Calculated properties

formula & symmetry & functional & volume [Å3/atom] \\
\hline
Tl2ZnF4 & I4/mmm & r2SCAN meta-GGA & 17 \\
ZrGeSb & P4/nmm & DFT (PBE) & 21 \\
trigonal RbHo$_3$Al$_{10}$C$_{10}$ (rubidium holmium aluminum carbide) & No. 164 & r2SCAN meta-GGA & 13 \\
tetragonal MgSr$_2$O$_2$Cl$_2$ & No. 139 & r2SCAN meta-GGA & 18 \\
CsPt2Zn & Cmmm & DFT (PBE) & 29 \\
LiNbO3-type SnMgO$_3$ & - & r2SCAN+rVV10 & 11 \\
cubic MgRh$_2$Sn intermetallic & No. 225 & r2SCAN meta-GGA & 16 \\
trigonal BaSnI (barium tin iodide) & No. 164 & r2SCAN+rVV10 & 42 \\
Ti4Ta2Ga2C5 & P-3m1 & r2SCAN meta-GGA & 12 \\
hexagonal TbThAl$_4$ intermetallic & No. 191 & r2SCAN meta-GGA & 22 \\
cubic BeWO$_4$ (beryllium tungsten oxide) & No. 216 & DFT (PBEsol) & 20 \\
tetragonal NaCa$_2$YO$_4$ (sodium calcium yttrium oxide) & No. 139 & r2SCAN meta-GGA & 14 \\
spinel CdY$_2$Se$_4$ & No. 227 & r2SCAN meta-GGA & 29 \\
tetragonal NbRh$_4$ intermetallic & No. 87 & DFT (PBE) & 15 \\
tetragonal AgCuI$_2$ (silver copper iodide) & No. 115 & r2SCAN+rVV10 & 30 \\
Cs5GdO4 & Cmc21 & r2SCAN meta-GGA & 30 \\
BaSnF4 & P4/nmm & r2SCAN meta-GGA & 17 \\
tetragonal Re$_5$Al$_4$Si$_6$ (rhenium aluminum silicide) & No. 79 & r2SCAN meta-GGA & 13 \\
Ru2RhP2 & P-3m1 & r2SCAN meta-GGA & 14 \\
Ruddlesden-Popper Al$_2$La$_2$SrO$_7$ & - & r2SCAN meta-GGA & 12 \\
CsSrAl5Ge & P4/nmm & r2SCAN+rVV10 & 25 \\
CaPr2Pd2 & C2/m & r2SCAN meta-GGA & 27 \\
hexagonal ZrNiP (zirconium nickel phosphide) & No. 187 & DFT (PBEsol) & 14 \\
Ba2AgInTe4 & I-42m & r2SCAN meta-GGA & 34 \\